Calculated properties

An In atom (with a share of the trapped electrons; neighbours O at 2.09, 2.11, 2.14 and 2.33 Å; nearest metal Ga at 2.63 Å; 1.98 Å from the defect) at an O vacancy holding one H (charge -1; as H on metal; the missing O was bonded to 2 In, 1 Ga and 1 Zn; nearest metals Zn at 1.7 Å, Ga at 1.7 Å, In at 2.0 Å, In at 2.3 Å and Zn at 3.2 Å) in amorphous InGaZnO4 quenched at 3 K/ps was studied in HSE06 on r2SCAN geometries (remark: such values missed their lab check, which had only other elements; a learned potential made the glass; it may ionize in a larger cell; metals trap two of the electrons, and in HSE06 such forms are almost never as stable as charge +1), where its C_Q (e²qQ/h) of ¹¹⁵In equals 198 MHz and its asymmetry parameter of the nuclear quadrupole interaction equals 0.52.

Within optB88-vdW//r2SCAN+rVV10, the reaction MoF6 → MoF5* + F* on bare amorphous Al2O3 (1.11 nm² cell) (remark: not checked against measurements; one patch of a glass that a learned potential made) is found to have an energy change of reaction from isolated reactants to adsorbed products of -2.40 eV.

the reaction cyclo[C(CCH)CCHCHCHCH]* → cyclo[C(C)CCHCHCHCH]* + CH* on Ru(10-15) was studied in harmonic transition-state theory on RPBE//rev-vdW-DF2, where its base-10 logarithm of the forward reaction rate constant in s⁻¹ at 200 °C equals 2.7, its base-10 logarithm of the forward reaction rate constant in s⁻¹ at 300 °C equals 4.6, its base-10 logarithm of the forward reaction rate constant in s⁻¹ at 400 °C equals 5.8 and its log10 of the reverse rate constant in s⁻¹ at 300 °C, per site at unit coverages equals 1.3.

the aqueous oxidation of the Si-Si bond of Si(OH)3-SiH3 (a cluster model of silicon) by HOCl (3 further explicit waters, etchant at 1 mol/L, one-step oxidation) was studied in ωB97M-V/SMD//B3LYP-D4 (remark: this method missed its lab check), where its Eel(reactant complex) − Eel(separated reactants) equals -35.9 kJ mol⁻¹, its electronic energy of the transition state relative to the separated reactants (2 Si-O bonds form, Si-Si breaks, O-Cl breaks and 3 H transfers) equals 20.8 kJ/mol and its product complex (PC) electronic energy relative to infinitely separated reactants equals -532.3 kJ mol⁻¹.

Ge2H6 adsorbed on amorphous SiO2 with 4.1×10¹⁴ OH/cm² (1.45 nm² supercell, gas pressure 10 Pa) was studied in transition-state theory on r2SCAN+rVV10 (remark: not checked against measurements; one patch of a glass that a learned potential made; the slab has a lower form), where its log10(equilibrium coverage) of the molecularly adsorbed species at 250 °C, as a fraction of sites and with reactions neglected equals -7.4.

Substitutional Au solute on the Al site at a coherent (111) twin boundary in cubic Al (aluminum) (Fm-3m, No. 225) was studied in r2SCAN (VASP) (remark: this method missed its lab check), where its change in fault energy per 1% of sites, estimated for a dilute random solid solution equals 1.7 mJ/m².

SiH3SiH2 on Br-precovered Mo(110) (6.2 Br/nm²) (surface cell area 1.12 nm²) was studied in r2SCAN+rVV10//rev-vdW-DF2 (remark: the same calculation in rev-vdW-DF2 missed its lab check on clean surfaces; an adsorbed state may be short-lived), where its ΔEf [SiH4(g)/H2(g) reference] equals -1.50 eV and its change in adsorption energy relative to the clean surface (positive = weaker binding) equals 0.97 eV.

Within rev-vdW-DF2//r2SCAN+rVV10, SiH3(NiPr2) on Si(100)(2×1) with a single NH2 and a single H on each dimer, the NH2 groups aligned on one side of the row (molecularly adsorbed at 0.85 per nm²) (remark: not checked against measurements) is found to have an E_ads (negative for stable adsorption) of -0.47 eV.